First-principles data

Calculations on Ge1 O8 Si2 W1 (P3m1) with r2SCAN meta-GGA yield a density of 2.853 g/cm³, a mean distance to the nearest neighbour of 1.690 Å, a lattice constant a of 5.359 Å, a lattice constant c of 10.31 Å and a mean distance from the W site to its 4 nearest neighbours of 1.779 Å.

With GGA-PBE, we obtain for Ni1 Pd1 (Pmmn) (antiferromagnetic order between adjacent (110) planes) a density of 10.33 g/cm³ and a mean distance to the nearest neighbour of 2.561 Å.

With PBE+D3(BJ), we obtain for Ga4TeSeS2 (P3m1) a density of 4.660 g/cm³, a mean distance to the nearest neighbour of 2.449 Å, a lattice constant a of 3.775 Å, a lattice constant c of 31.73 Å and a mean distance from the Ga site to its 4 nearest neighbours of 2.468 Å.

With GGA-PBE, we obtain for O5 Ta1 V1 (I4mm) a density of 4.260 g/cm³, a mean distance to the nearest neighbour of 1.814 Å, a lattice constant a of 5.137 Å, a lattice constant c of 9.214 Å and a mean distance from the V site to its 5 nearest neighbours of 1.807 Å.

Calculations on Al2 Lu1 O6 Y1 (P4/mmm) with GGA-PBEsol yield a density of 6.927 g/cm³, a mean distance to the nearest neighbour of 1.987 Å, a lattice constant a of 3.674 Å, a lattice constant c of 7.348 Å and a mean distance from the Lu site to its 12 nearest neighbours of 2.594 Å.

Calculations on Hf2Zr3S10 (C2/m) with GGA-PBE yield a density of 5.290 g/cm³, a mean distance to the nearest neighbour of 2.567 Å, a lattice constant a of 12.88 Å, a lattice constant b of 4.591 Å, a lattice constant c of 11.70 Å and a β of the conventional cell of 120.3 °.

With r2SCAN meta-GGA, we obtain for Ag2 Al1 Li1 (Pm3̄m) a density of 6.700 g/cm³, a mean distance to the nearest neighbour of 2.709 Å and a lattice constant a of 6.279 Å.

With r2SCAN meta-GGA, we obtain for Al12 Nb1 Ta1 W2 (Pmmm) a density of 6.564 g/cm³, a mean distance to the nearest neighbour of 2.692 Å, a lattice constant a of 3.804 Å, a lattice constant b of 7.666 Å, a lattice constant c of 8.373 Å and a mean distance from the W site to its 12 nearest neighbours of 2.773 Å.